Formula & Case & Theory & Remark & Result \\
\hline
one Cs atom on free-standing monolayer 1T-ZrS2 with two S vacancies, one in each face and as close as they can be & where it lands & r2SCAN+rVV10 & this method missed its lab check & normal distance to the central plane of the 2D layer 3.47 Å \\
one F atom on free-standing graphene with a divacancy rebuilt as three pentagons and three heptagons & where it lands & r2SCAN+rVV10 & - & d⊥ from the sheet midplane 1.65 Å; q_Bader(F) -0.61 e; magnetic moment in the PAW sphere of F 0.00 μ_B; minimum interatomic distance d_min between guest fluorine and the sheet's carbon 1.45 Å; largest atomic shift in the 2D host lattice 0.34 Å; total spin magnetic moment 0.00 μ_B \\